CdMg2O4Zn (Cm, No. 8), neutral V_Zn center, 32-atom cell, chemical potentials of the pure elements / DFT (PBE) / ΔEf 5.54 eV
SeSn3Te2 (P-3m1, No. 164), neutral V_Sn center (next to 6 Te), 24-atom cell, chemical potentials of the pure elements / SevenNet-l3i5 (machine-learned potential) / ΔEf 0.66 eV
Ge5HfN8 (I-4, No. 82), neutral H_i center, 28-atom cell, chemical potentials of the pure elements / MACE-MPA-0 (machine-learned potential) / ΔEf -0.25 eV
CdMgSSe (Pmm2, No. 25), neutral V_Mg center (site 1 of 3), 24-atom cell, chemical potentials of the pure elements / MACE-MPA-0 (machine-learned potential) / ΔEf 4.10 eV
Au2Sr (P6/mmm, No. 191), neutral Au_i center, Sr-rich limit, 36-atom supercell / revTPSS (remark: doubtful: it includes the strain energy of another functional's geometry) / ΔEf 1.27 eV
NiPtSi2 (Pm, No. 6), neutral V_Pt center (site 3 of 3), 24-atom cell, chemical potentials of the pure elements / MACE-MPA-0 (machine-learned potential) / ΔEf 1.91 eV
GeMg5 (R32, No. 155), neutral V_Mg center (next to 3 Ge and 9 Mg), Mg-rich limit, 24-atom supercell / r2SCAN meta-GGA (remark: doubtful: it includes the strain energy of another functional's geometry) / ΔEf 0.33 eV
Si6TaW2 (C2/m, No. 12), neutral V_W center, 27-atom cell, chemical potentials of the pure elements / AM05 (remark: doubtful: it includes the strain energy of another functional's geometry) / ΔEf 3.91 eV
Hg2SeTe2Zn (Imm2, No. 44), neutral Te_i center, 30-atom cell, chemical potentials of the pure elements / PET-OMAD-S (machine-learned potential) / ΔEf 1.07 eV
Sn2SiGeO8 (Immm), neutral Ge-on-Sn antisite, 24-atom cell, from the pure elements / LAK (remark: doubtful: it includes the strain energy of another functional's geometry) / ΔEf 0.45 eV
Ta3Nb2C5 (R-3m), neutral Ta vacancy (site 2 of 2), 40-atom cell, from the pure elements / SevenNet-l3i5 (machine-learned potential) / ΔEf 4.27 eV
CdMgS2 (P3m1, No. 156), neutral V_S center (next to 1 Cd and 3 Mg), 36-atom cell, chemical potentials of the pure elements / r2SCAN meta-GGA / ΔEf 4.04 eV
SSe3TaW (P3m1, No. 156), neutral V_Ta center, 24-atom cell, chemical potentials of the pure elements / DFT (PBE) (remark: doubtful: it includes the strain energy of another functional's geometry) / ΔEf 4.25 eV
m-HfO2, neutral Li_i center, 24-atom cell, chemical potentials of the pure elements / SevenNet-0+D3(BJ) (machine-learned potential) / ΔEf 0.74 eV
Mo2Zr (I41/amd, No. 141), neutral V_Zr center, (001) biaxial strain ε = -0.8%, 24-atom cell, Mo-rich limit / r2SCAN meta-GGA / ΔEf 5.23 eV
LuO7ScSi2 (C2, No. 5), neutral V_O center (site 3 of 4), 33-atom cell, chemical potentials of the pure elements / r2SCAN meta-GGA (remark: doubtful: it includes the strain energy of another functional's geometry) / ΔEf 5.82 eV
Au5Sr (P6/mmm, No. 191), neutral V_Sr center, Au-rich limit, 54-atom supercell / DFT-LDA (remark: doubtful: it includes the strain energy of another functional's geometry) / ΔEf 2.45 eV
AlBa3NbO7 (I4mm, No. 107), neutral Li_i center, 24-atom cell, chemical potentials of the pure elements / DFT (PBE) (remark: doubtful: it includes the strain energy of another functional's geometry) / ΔEf 1.19 eV
As2In3Sb (P1, No. 1), neutral As_Sb center (site 2 of 2), 24-atom cell, chemical potentials of the pure elements / r2SCAN meta-GGA / ΔEf -0.36 eV
bixbyite In2O3 (Ia-3, No. 206), neutral V_O center, In-rich limit, 40-atom supercell / MACE-MPA-0 (machine-learned potential) / ΔEf 1.11 eV
Al2AsInSb2 (I-4m2, No. 119), neutral Sb_Al center, 30-atom cell, chemical potentials of the pure elements / DFT-LDA / ΔEf 1.53 eV
AlGaMn2Sn2 (P4mm, No. 99), neutral Sn_Ga center, 24-atom cell, chemical potentials of the pure elements / SevenNet-l3i5 (machine-learned potential) / ΔEf 0.58 eV
willemite-II N4Si3, neutral V_N center, N-rich limit, 28-atom supercell / MACE-MPA-0 (machine-learned potential) / ΔEf 4.32 eV
CaNi4PbSi2 (P-6m2, No. 187), neutral Si_Pb center, 32-atom cell, chemical potentials of the pure elements / DFT (PBEsol) / ΔEf -0.36 eV